With LDA, we obtain for AgAl2S3I (space group Cm) an energy of formation of -0.9 eV per atom.
Calculations on SrLi2O2 (space group I41/amd) with HSE06 yield an energy of formation of -2.1 eV per atom.
Calculations on Co2Ag3Ir3 intermetallic (space group Amm2) with r2SCAN (remark: doubtful: it includes the strain energy of another functional's geometry) yield an energy of formation of 0.3 eV per atom.
Calculations on ScIrRu2 (space group P4/mmm) with HSE06 (remark: doubtful: it includes the strain energy of another functional's geometry) yield an energy of formation of -0.3 eV per atom.
With SCAN+rVV10, we obtain for Ge2BiSe3 (space group C2/m) (remark: doubtful: it includes the strain energy of another functional's geometry) an energy of formation of -0.1 eV per atom.
Calculations on the barium carbide Ba2C3 (space group Pnnm) with r2SCAN yield an energy of formation of -0.2 eV per atom.
With r2SCAN, we obtain for Cd3ZnS4 (space group C2/m) an energy of formation of -0.7 eV per atom.
Calculations on LaInMgTeSe2 (space group Pm) with SOGGA (remark: doubtful: it includes the strain energy of another functional's geometry) yield an energy of formation of -1.0 eV per atom.
Calculations on MnFe intermetallic (space group R-3m) with TM (remark: doubtful) yield an energy of formation of 0.1 eV per atom.
Calculations on AuCN (gold(I) cyanide) (space group P6mm) with RPA@r²SCAN yield an energy of formation of 0.5 eV per atom.
Calculations on Ti3TaMn4 (space group Fmmm) with r2SCAN (remark: doubtful: it includes the strain energy of another functional's geometry) yield an energy of formation of -0.1 eV per atom.
Calculations on LiHg2AlSe4 (space group I-4) with WC yield an energy of formation of -0.7 eV per atom.